At the r2SCANh level, Ag15B16BrO32 [P1] shows an enthalpy of formation of -1.63 eV/atom.
At the r2SCAN+U+rVV10 level, potassium manganate(VII) (KMnO4) [Pnma, no. 62] shows a density of 2.92 g/cm3. As measured, KMnO4 (Pnma) has a density of 2.703 g/cm³ (orthorhombic, H0_2).
According to DFT (r2SCAN), Gd2MgThO6 [Cmc21] has a calculated energy band gap of 4.39 eV.
According to DFT (r2SCAN), IrMg2 (0 0 1) [I4/mmm, no. 139] (slab: large) has a hydrogen adsorption energy calculated with the r²SCAN functional of -0.49 eV, a ΔE_CO* (r2SCAN) of -1.10 eV and a ΔE(H*) − ΔE(CO*) computed with r2SCAN of 0.61 eV.
According to DFT (r2SCAN), gadolinium(III) oxide (Gd2O3) [R-3m, no. 166] has an enthalpy of formation of -3.63 eV/atom. As measured, Gd2O3 (Ia-3) has a formation enthalpy of -1820 kJ/mol.
According to hybrid DFT (HSE06), tin(II) sulfate (SnSO4) [Pnma, no. 62] has a calculated minimum direct energy gap of 5.60 eV, a calculated E_gap with SO coupling of 5.56 eV, a density of 3.63 g/cm3 and an energy above the convex hull of competing phases of 10 meV atom⁻¹. In the lab, it shows a density of 4.18 g/cm³ (given as specific gravity).
According to optB86b-vdW, Zr2TeI2 [P63/mmc, no. 194] has a density of 6.70 g/cm3, an energy above the convex hull of competing phases of 8 meV atom⁻¹ and a D(EF) of 0.12 per eV per atom.
At the DFT (r2SCAN) level, Na12Nb4O17 (2 0 -1) [Cm, no. 8] shows a surface energy σ of 0.53 J/m^2.
At the DFT (r2SCAN) level, MoLi47O23N [Pm, no. 6] shows a density of 2.35 g/cm3, an energy above the convex hull of competing phases of 173 meV atom⁻¹ and a cohesive energy of 3.84 eV/atom.
At the DFT (r2SCAN) level, Mo3O2S4 [Cm, no. 8] shows a calculated energy band gap of 1.14 eV.
According to r2SCAN+rVV10, Sr4Bi2Te [I-42d] has an enthalpy of formation of -1.41 eV/atom.
According to DFT (r2SCAN), BaRb2SiO4 [P213, no. 198] has a calculated energy band gap of 4.65 eV.
At the DFT (r2SCAN) level, InZrB [R-3m, no. 166] (spin-paired calculation) shows a cell volume per atom of 16.5 Å³ per atom.
At the DFT (r2SCAN) level, FeNi2O4 [Fd-3m, no. 227] shows an enthalpy of formation of -1.36 eV/atom.
According to TASK, SnSiF6 [C2/c, no. 15] has a calculated direct–fundamental bandgap difference (TASK) of 0.00 eV.
According to r2SCAN+rVV10, magnesium tetraboride (MgB4) [Pnma, no. 62] has a density of 2.54 g/cm3, an energy above the convex hull of competing phases of -1 meV atom⁻¹ and a cohesive energy of 5.56 eV/atom. Experimentally, MgB4 (Pnma) has a density of 2.495 g/cm³ (pycnometry).